Task: estimate the LAK on r2SCAN geometries result for an O atom (bonded to 1 In and 3 Zn at 1.89 to 2.11 Å) in amorphous InGaZnO4 (cooled at 270 K/ps) (defect-free, quenched sample 7) (remark: such values missed their lab check; a learned potential made the glass).
Answer: NQCC C_Q for ¹⁷O -1.94 MHz